Q: What does DFT-r2SCAN give for GaN<sub>2</sub>Sc [P3m1]?
A: The density is 4.568 g/cm³, the mean distance to the nearest neighbour is 1.990 Å, the lattice constant a is 3.373 Å, the lattice constant c is 5.266 Å and the mean distance from the Sc site to its 4 nearest neighbours is 2.071 Å.

Task: estimate the DFT-PBEsol result for O<sub>4</sub>PTa [Cmmm].
Answer: density 8.082 g/cm³, mean distance to the nearest neighbour 1.765 Å, lattice constant a 6.480 Å, lattice constant b 6.552 Å, lattice constant c 2.671 Å and mean distance from the Ta site to its 6 nearest neighbours 2.092 Å

Task: estimate the DFT-PBE result for GeInScTe<sub>4</sub> [I-4m2].
Answer: density 5.716 g/cm³, mean distance to the nearest neighbour 2.950 Å, lattice constant a 5.960 Å, lattice constant c 12.15 Å and mean distance from the In site to its 6 nearest neighbours 3.028 Å

Task: estimate the DFT-PBEsol result for HfMo<sub>2</sub>V [P2/m].
Answer: density 11.02 g/cm³, mean distance to the nearest neighbour 2.658 Å, lattice constant a 2.851 Å, lattice constant b 4.308 Å, lattice constant c 5.244 Å and β of the conventional cell 99.61 °

Q: What does DFT-PBE give for MnMoN<sub>2</sub> [P-6m2] (remark: not the ground state)?
A: The density is 7.760 g/cm³, the mean distance to the nearest neighbour is 2.124 Å, the lattice constant a is 2.847 Å, the lattice constant c is 5.452 Å and the mean distance from the Mn site to its 6 nearest neighbours is 2.159 Å.

Q: What does PBE+D3(BJ) give for Ga<sub>3</sub>InS<sub>4</sub> [P3m1]?
A: The density is 4.133 g/cm³, the mean distance to the nearest neighbour is 2.401 Å, the lattice constant a is 3.668 Å, the lattice constant c is 15.60 Å and the mean distance from the S site to its 3 nearest neighbours is 2.401 Å.

Q: What does DFT-r2SCAN give for rock-salt LaTe (-0.75% biaxial strain in the (110) plane)?
A: The density is 6.522 g/cm³, the mean distance to the nearest neighbour is 3.221 Å, the shortest distance from Te to its first shell of neighbours is 3.221 Å, the longest distance from Te to its first shell of neighbours is 3.245 Å and the strain normal to the (110) plane is 0.737 %.
In experiments on unstrained LaTe (cubic, Fm-3m), the density is 6.68 g/cm³ (theoretical density).

Task: estimate the DFT-r2SCAN result for vacancy-ordered double perovskite Cs2SnCl6 [Fm-3m] (-1.5% biaxial strain in the (001) plane).
Answer: density 3.526 g/cm³, mean distance to the nearest neighbour 2.718 Å, shortest distance from Cl to its first shell of neighbours 2.449 Å, longest distance from Cl to its first shell of neighbours 2.460 Å and strain normal to the (001) plane 1.412 %

Task: estimate the DFT (LDA) result for O<sub>6</sub>Sr<sub>2</sub>TiZr [P4mm].
Answer: density 5.340 g/cm³, mean distance to the nearest neighbour 2.062 Å, lattice constant a 5.592 Å, lattice constant c 4.080 Å and mean distance from the Zr site to its 6 nearest neighbours 2.047 Å

Q: What does DFT-PBEsol give for Al<sub>3</sub>As<sub>2</sub>BN<sub>2</sub> [Pmm2]?
A: The density is 4.106 g/cm³, the mean distance to the nearest neighbour is 1.937 Å, the lattice constant a is 2.933 Å, the lattice constant b is 3.580 Å, the lattice constant c is 10.38 Å and the mean distance from the N site to its 4 nearest neighbours is 1.852 Å.

Task: estimate the DFT-PBE result for Co<sub>4</sub>CuNi<sub>3</sub> [P-4m2].
Answer: density 8.953 g/cm³, mean distance to the nearest neighbour 2.476 Å, lattice constant a 3.567 Å, lattice constant c 6.928 Å and mean distance from the Cu site to its 12 nearest neighbours 2.511 Å

Q: What does DFT-PBE give for AgInSTe [P1] (P1 order with 58% unlike pairs)?
A: The density is 5.318 g/cm³, the mean distance to the nearest neighbour is 2.605 Å, the lattice constant a is 7.536 Å, the lattice constant b is 7.544 Å and the lattice constant c is 8.842 Å.